Computed values

Calculations on LiCu₃ZrSe₄ in P4̄3m with DFT (LDA) (remark: doubtful: it includes the strain energy of another functional's geometry) yield a heat of formation of -0.68 eV/atom.
Calculations on Zr3Ga5 in Cmcm with r²SCAN+SOC (remark: doubtful: it includes the strain energy of another functional's geometry) yield a heat of formation of -0.68 eV/atom.